formula & symmetry & case & measured & functional & remark & result \\
\hline
AsITe & Pnma & - & - & r²SCAN+rVV10 & - & ρ_calc 5.73 g/cm^3; energy above the convex hull of competing phases -30 meV per atom; atomization energy per atom 2.46 eV/atom \\
C4N4Na2Pd & I-4 & - & - & HSE06 & - & formation enthalpy -0.06 eV/atom \\
AgK2S3Sb & P213 & - & - & r2SCAN & - & formation enthalpy -0.85 eV/atom \\
Cr3SbSe6 & R-3 & - & - & r²SCAN+rVV10 & - & volume 23.2 Å³ per atom \\
B3Li6Sb & C2/m & - & - & r2SCAN & - & volume 13.9 Å³ per atom \\
AgI & Fm-3m & - & AgI (wurtzite, P63mc): formation enthalpy = -64 kJ/mol, or -0.332 eV/atom & r2SCAN & - & formation enthalpy -0.27 eV/atom \\
B3O6Y & Ibam & - & - & r²SCAN+rVV10 & - & formation enthalpy -3.00 eV/atom \\
AgP14Sb & Pnma & temperature: 300 & - & r2SCAN & - & Γ_4ph/Γ_total of heat-carrying phonons at 300 K (r2SCAN, BTE) 10 %; thermal-conductivity-weighted median phonon mean free path at 300 K from r2SCAN BTE calculations 21.7 nm \\
LaNiO2 & P4/mmm & - & - & r2SCAN & - & formation enthalpy -2.45 eV/atom \\
In3AsSe3 & R3m & - & - & r2SCAN & - & formation enthalpy -0.60 eV/atom \\
BMg & P63/mmc & - & - & PBEsol & - & bulk resistivity at room temperature 6.7 μΩ·cm \\
stibnite S3Sb2 & - & - & size of the birefringence = 0.22 (stibnite, single crystal, at 656 nm, difference of two measured principal indices), refractive index = 4.49 (stibnite, single crystal, at 589 nm, smaller of two measured principal indices) & r²SCAN, of the electrons alone, at long wavelengths & - & linear birefringence 0.908; index of refraction (n) 3.346 \\
BeClI & I212121 & temperature: 300, bands: hse06, carriers: holes, doping: 19 & - & AMSET (r²SCAN's bands fitted to HSE06's, with spin-orbit coupling) & - & ratio of POP to total scattering rate for holes in the pristine crystal at T = 300 K 90 %; inverse hole lifetime due to polar phonons in the impurity-free crystal at 300 K 71.8 per ps; AMSET thermopower at 300 K for 10¹⁹ cm⁻³ hole doping 361 uV/K \\
Al2CaNi2 & I4/mmm & wavelength: 555, thickness: 10 & - & PBEsol & - & lowest principal plasma energy 4.97 eV; intermediate-to-maximum principal plasma frequency ratio 1; R(555 nm) 64 %; −ε′/ε″ (555 nm) 0.78; lightness L* 84; a* (+ red, − green) 0.00 \\
O3W & Cc & - & O3W (P21/c): refractive index = 2.5 (single crystal, 298 K, mean of principal indices, modified Chaulnes method), size of the birefringence = 0.42 (single crystal, 298 K, maximum birefringence, modified Chaulnes method) & HSE06, of the electrons alone, at long wavelengths & - & index of refraction (n) 1.993; linear birefringence 0.025 \\
GeO6PbTe & P312 & - & - & a calculation of effective masses (r²SCAN on HSE06's structure, without spin-orbit coupling) & - & r2SCAN-calculated average mh* 0.70 mₑ; m*_DOS,e 0.43 mₑ; smallest principal value of the conduction-band effective mass tensor 0.41 mₑ; electron effective mass in the heaviest direction 0.53 mₑ; energy separation to the next conduction band at the CBM 2.71 eV; density of states effective mass of holes mdh 1.15 mₑ \\
IOSc & Pmmn & - & - & r²SCAN+D4 & - & volume 23.2 Å³ per atom \\
Cs3O4P & I-42m & - & - & r2SCAN & - & high-frequency dielectric constant ε∞ 2.67; lowest zone-center optical phonon frequency -38 cm-1; highest Γ-point phonon frequency including LO–TO splitting 1023 cm-1 \\
Pb2Cu2Te3 & Pnma & - & - & r²SCAN+rVV10 & - & ρ_calc 7.52 g/cm^3; energy above the convex hull of competing phases 95 meV per atom; atomization energy per atom 3.35 eV/atom \\
rhombohedral CuO2Sc & - & - & - & r²SCAN with independent particles and HSE06's gap, where absorption reaches 1 per μm & by direct transitions alone, 0.05 eV above the indirect gap & photon energy at which the absorption coefficient reaches 1 μm⁻¹ 3.65 eV \\
Cs2GaI6Sc & R-3 & - & - & r²SCAN+rVV10 & - & calculated Eg^dir 2.20 eV \\
K2PtH6 & Fm-3m & - & - & r2SCAN & - & smallest principal value of the conduction-band effective mass tensor 0.58 mₑ; electron effective mass in the heaviest direction 0.58 mₑ; m*_DOS,e 1.18 mₑ; energy separation to the next conduction band at the CBM 3.09 eV; minimum CB to CB+1 separation ΔE_min around the CBM 2.84 eV; lowest hole effective mass in any crystal direction 4.23 mₑ \\
CaSn3 & Pm-3m & compare: mixture & - & PBEsol against the same mixture & - & PBEsol energy relative to the mixture of competing phases -78 meV per atom \\
Br3Cl3Cs2Ge2 & P1 & - & - & r2SCAN & - & ρ_calc 3.34 g/cm^3; energy above the convex hull of competing phases 32 meV per atom; atomization energy per atom 3.06 eV/atom \\